Simulation summary

Formula & Case & Functional & Remark & Result \\
\hline
thermal ALD recipe for Pt on Pt(111) (Pt(acac)2 dose, purge, HCHO dose, purge) & doses: 10 Pa for 2 s then 100 Pa for 10 s, with 5 s purges, acac: acetylacetonate & a mean-field microkinetic model on optB88-vdW//rev-vdW-DF2 (worse than guessing on published processes) & this model missed its lab check; the model has no sink for the precursor's carbon, so any that stays limits growth; self-limited growth, with solid C favoured & net growth per cycle (GPC) of Pt at 200 °C 0.25 atoms/nm²; net growth per cycle (GPC) of Pt at 300 °C 4.0 atoms/nm² \\
amorphous SiO2 with 4.1 OH per nm² & reaction O-H* + O-GeBr3* → (O)2GeBr2* + HBr (later ligand exchange; following O-H* + GeBr4 → O-GeBr3* + HBr; the grafted Ge is bonded to one O of the surface), 1.45 nm² cell & r2SCAN+rVV10 & one patch of a glass that a learned potential made & new Ge-O bond length in the product 1.78 Å; new H-O bond length in the product 0.97 Å \\
amorphous In-Zn oxide (In:Zn = 5:1) & O atom (bonded to 2 In and 1 Zn; 1.56 Å from the defect) at interstitial H (charge -1; as a hydroxyl; nearest metals Zn at 2.5 Å, Zn at 2.6 Å, In at 2.7 Å, In at 2.7 Å and In at 2.8 Å) & DFT (r2SCAN) & such values missed their lab check; a learned potential made the glass; it may ionize in a larger cell; metals trap two of the electrons, and in HSE06 such forms are almost never as stable as charge +1 & ¹⁷O quadrupolar coupling constant C_Q 4.25 MHz; EFG asymmetry parameter η 0.64 \\
SiHCl$_{2}$CH$_{3}$ + HCl → SiHCl$_{3}$ + CH$_{4}$ (gas-phase protonolysis) & - & transition-state theory with Eckart tunneling on ωB97M-V//ωB97X-D3(BJ) & this method missed its lab check on rates & log10 of the bimolecular rate constant in cm³/(molecule·s) at 100 °C (high-pressure limit) -39.6; log10 of the bimolecular rate constant in cm³/(molecule·s) at 200 °C (high-pressure limit) -34.0; log10 of the bimolecular rate constant in cm³/(molecule·s) at 300 °C (high-pressure limit) -30.4; log10 of the bimolecular rate constant in cm³/(molecule·s) at 400 °C (high-pressure limit) -27.8 \\